Simulation summary

When the (11-20) surface of Rh2Zn4GeSi [P-6m2] (6.1 Å film) is calculated with DFT-r2SCAN, the work function is 4.74 eV.
We ran DFT-HSE06 on Al1 N6 Sc4 Y1 [C2/m] (remark: doubtful) and found that its effective mass of electrons is 0.29 m_e.
When the (110) facet of Hf2 Rh1 Ru1 [P4/mmm] (4.5 Å film) is calculated with DFT-PBEsol, the surface energy per unit area is 1.96 J/m².
When O4 Pb3 Pd1 [I4/mmm] is calculated with WC, the volume per atom is 16.0 Å3/atom.
When a neutral titanium-on-platinum antisite (site 1 of 4) in Pd2 Pt9 Ti1 [P4/mmm] (24-atom cell, from the pure elements) is calculated with BEEF-vdW (remark: doubtful: it includes the strain energy of another functional's geometry), the E_form is -1.00 eV.
When copper replacing magnesium in ordered Mg0.4Cd0.2Zn0.4Te [I-4m2] (1 in 10) is calculated with r²SCAN+rVV10, the energy of substitution is 2.64 eV.
When ordered InP0.5As0.5 [P4/mmm] is calculated with DFT-PBEsol, the volume per atom is 21.4 Å3/atom.
We ran r²SCAN+rVV10 on the (110) surface of MoRh5Ga4 [P4/mmm] (8.1 Å film) and found that its work function is 4.78 eV.
We ran WC on a neutral Sc-on-Bi antisite in Sc2Ti2BiSb [I4mm] (30-atom cell, from the pure elements) (remark: doubtful: it includes the strain energy of another functional's geometry) and found that its E_form is 2.83 eV.
When Al2 As2 In1 Sb1 [Pm] is calculated with HSE12, the calculated widest band gap in the vicinity of the Fermi level is 1.076 eV and the calculated HOMO-LUMO energy gap ΔEHL is 1.076 eV.
When the (100) surface of GdVO3 [Pnma] (11.2 Å film) is calculated with DFT-HSE06 (remark: not the ground state), the ionization potential is 4.38 eV.
We ran optPBE-vdW on the (110) facet of Al5 Ni1 Pt2 Ru2 [P4/mmm] (6.4 Å film) (remark: doubtful: it includes the strain energy of another functional's geometry) and found that its surface energy per unit area is 1.64 J/m².
When Pt1 S6 Sn1 Ta1 [Cm] is calculated with optB86b-vdW (remark: doubtful: it includes the strain energy of another functional's geometry), the heat of formation is -0.69 eV per atom.
When bismuth replacing cobalt in C1 Co2 [Pnnm] (1 in 16) is calculated with r²SCAN+SOC, the DOS within ~0.4 eV of EF is 0.856 states/eV per atom.
We ran DFT-HSE06 on the (010) facet of Ga2 La3 Rh4 [C2/m] (8.4 Å film) and found that its work function is 3.14 eV.
We ran DFT-PBEsol on a neutral selenium-site vacancy (next to 1 V and 2 W) in a sheet of Mo1 Se6 V1 W1 (27-atom cell) (remark: doubtful) and found that its work function is 5.18 eV.
When Rh4CuNiAl6 [C2/m] is calculated with DFT-HSE06 (remark: doubtful: the cells may differ in a second way, such as a distortion that only some of them made, so their differences needn't come from the stated change), the DOS within ~0.4 eV of EF is 0.254 states/eV per atom.
When the (100) facet of Co2 Y2 Zn1 [Immm] (8.1 Å film) is calculated with DFT-r2SCAN, the avg. NN distance rNN is 2.461 angstrom, the film thickness (nucleus to nucleus) is 6.239 angstrom and the minimum interatomic distance is 2.186 angstrom.
We ran rVV10 on S2 Se2 V1 W1 [P1] and found that its DOS within ~0.4 eV of EF is 0.576 states/eV per atom.
When ordered AlP0.4As0.4Sb0.2 [R3m] is calculated with DFT-r2SCAN, the hole effective mass (harmonic mean over directions) is 0.295 m_e.
When Co2 Ge1 Mn1 [Fm-3m] is calculated with PBEsol+DMFT, the largest long-lived d-shell local moment in the paramagnetic state is 3.402 μ_B and the largest instantaneous d-shell magnetic moment is 3.581 μ_B.
When bromine replacing chlorine (site 1 of 2) in Cl5 Cs2 Nb1 O1 [I4mm] (1 in 20) is calculated with DFT (LDA) (remark: doubtful: it includes the strain energy of another functional's geometry), the energy of substitution is 0.42 eV.
When ordered Bi2Se0.5Te2.5 [C2/m] is calculated with HSE12 (remark: doubtful: the gap is so narrow that the bands may be crossed or inverted), the calculated direct band gap is 0.433 eV.
When a neutral Hf vacancy (site 5 of 5) in Hf5ZrC3N3 [P3m1] (36-atom cell, from the pure elements) is calculated with MACE-MPA-0 (machine-learned potential), the E_form is 3.28 eV.
We ran DFT-r2SCAN on the (11-20) facet of ordered Hf0.25Zr0.25Ti0.5N [R-3m] (7.8 Å film) and found that its DOS within ~0.2 eV of EF is 0.474 states/eV per atom.
When manganese replacing platinum in Co1 Pt3 [Pm-3m] (1 in 24) is calculated with DFT-r2SCAN, the DOS within ~0.4 eV of EF is 0.784 states/eV per atom, the spin polarization near the Fermi level is -16.34 %, the net spin magnetic moment per cell is 28.07 μ_B and the highest spin magnetic moment among all atomic sites is 3.980 μ_B.
We ran DFT-r2SCAN on a neutral sodium-site vacancy (site 2 of 2) in In1 Na2 S4 Tl1 [P2/m] (32-atom cell, from the pure elements) and found that its E_form is 3.50 eV.
When S1 Sn1 Te1 [P21/c] is calculated with r²SCAN+D3(BJ), the median photon energy hν for optical transitions is 4.424 eV.
When At2 Cs2 O1 Rb2 [I4/mmm] is calculated with DFT-r2SCAN (remark: doubtful), the hole effective mass (harmonic mean over directions) is 1.640 m_e.
When the (010) surface of Sn2Se3 [Pnma] (8.0 Å film) is calculated with SevenNet-l3i5 (machine-learned potential), the surface energy per unit area is 0.14 J/m².
When a neutral aluminum-site vacancy (next to 4 P) in Al3 As2 Ga3 P4 [Cm] (36-atom cell, from the pure elements) is calculated with DFT-r2SCAN, the E_form is 5.21 eV.
We ran HSEsol on a (001)-oriented film of Ba4 P1 Pt1 (about 10 Å thick (on the ordered crystal's own axes)) and found that its DOS within ~0.2 eV of EF is 0.715 states/eV per atom.